DFT results

| Compound | Case | Theory | Remark | Result |
|---|---|---|---|---|
| a free-standing (-101) film of 8 cation layers cut from monoclinic (P21/c) HfO2 | with 4 H2O taken up on each face per 35 Å² cell | PBEsol on r2SCAN+rVV10 geometries | the same calculation in r2SCAN+rVV10 missed its lab check | surface energy (mean of both faces, relative to the crystal and free H2O at 0 K) -0.67 J/m2; energy change from the bare film (per H2O taken up, negative if favorable) -1.174 eV |
| a free-standing (001) film of 6 cation layers cut from tetragonal (P42/nmc) Hf0.5Zr0.5O2 | indexed on a 3.6 × 3.6 × 5.2 Å cell, Hf and Zr in alternate planes, bare | r2SCAN+rVV10 | not checked against measurements | surface energy (mean of both faces) 1.70 J/m2; energy relative to the bulk monoclinic (P21/c) phase 548.5 meV per cation; energy of the crystal that it was cut from relative to the bulk monoclinic (P21/c) phase 94.5 meV per cation; magnitude of the difference between its faces' vacuum levels 0.00 eV |